When P_{S}-Re_{Mo} in 2H-molybdenum disulphide (2H polytype, at the measured lattice, charge 0, atom: Re with 5 S at 2.37 to 2.39 Å and 1 P at 2.42 Å, part of the defect) is calculated with PBEsol ΔSCF on r²SCAN geometries (remark: such values missed their lab check, which had only other elements; the frozen core may make Re's shifts too large), the ΔEB(Re 4f) relative to Re_Mo (q = +1) is -0.67 eV.